Computed values

crystal  symmetry  case  theory  result
ordered Hf0.5Ti0.5Si  -  film with its surfaces parallel to the (010) planes, thickness ≈ 10 Å, indices referred to the ordered cell, Ta substituted for the outermost Hf  DFT (LDA)  near-Fermi-level density of states (DOS, window half-width ≈ 0.2 eV) 0.723 states/eV per atom; largest atomic spin magnetic moment 0.000 μB
disilicon dinitride oxide (Si2N2O)  -  film with its surfaces parallel to the (010) planes, approximately 8 Å thick  HSE06@PBE  calculated E_gap 4.51 eV
2H-WTe2  P63/mmc  neutral Li interstitial, under -1.5% of biaxial strain in the (0001) plane, 24-atom cell  rev-vdW-DF2  maximum host-atom displacement 0.165 Å
MgCdIn4O8  F-43m, cubic  F at the O position (F_O) (next to 3 In and 1 Mg), 6.25% F-doped  DFT-PBEsol  cell length a 9.148 Å; average distance from the dopant site to its 4 nearest neighbors 2.369 Å; volumetric strain based on volume per atom 1.960 %